Simulation summary

BaSi2 in P4332 (+2% biaxial strain in the (111) plane) was studied in HISS, where its computed band gap Eg equals 0.5 eV. As measured, unstrained BaSi2 (phase not stated) has a band gap of 1.3 eV (indirect, approximate).

Within GGA-PBEsol, Ag2InAlO4 in P-3m1, no. 164 is found to have a ΔHf of -1.5 eV/atom.

alpha-SrSiO3 was studied in GGA-PBEsol, where its lowest q = 0 optical phonon frequency ν_opt (minus sign if imaginary) equals 85.62 cm-1.

TaNbCo4Al6 in I4/mmm (on the lattice of TaNbRh4Al6) was studied in HSE06 hybrid DFT, where its net magnetization equals 0.3 μB per atom.

Mg2CdZnTe4 in P-4m2, no. 115 (+3% biaxial strain in the (110) plane, other dimensions held) was studied in LDA+U, where its energy difference ΔE with respect to the unstrained lattice equals 15.52 meV atom⁻¹ and its average of the two in-plane principal stresses (tension taken as positive) equals 2.491 GPa.

Within revTPSS, Ge5S2Se2Te in R3m, no. 160 is found to have a computed minimum vertical band gap of 0.604 eV.

TiNbWAl in P4mm was studied in vdW-DF3-opt2, where its V/N equals 16 Å^3/atom.

Mo6B3C in Amm2, no. 38 (-1% biaxial strain in the (001) plane) was studied in SevenNet-0 (machine-learned potential), where its V/N equals 11 Å^3/atom.

In4Al3N7 in R3m was studied in r2SCAN meta-GGA, where its CBM effective mass equals 0.13 m_0.

HfTaNbCu in F-43m (on the lattice of HfTaNbIr) was studied in HSEsol+SOC, where its computed band gap Eg equals 0.0 eV.

In4NPAs2 in P3m1, no. 156 was studied in SevenNet-0 (machine-learned potential), where its lowest q = 0 optical phonon frequency ν_opt (minus sign if imaginary) equals 20.70 cm-1.

Ga4P3As in P3m1, no. 156 (-1% biaxial strain in the (11-20) plane) was studied in SCAN+rVV10, where its computed band gap Eg equals 1.2 eV. When GaP0.75As0.25 (alloy, F-43m) is measured, the band gap is 2.12 eV (300 K, indirect, single-crystal epitaxial film, optical measurement).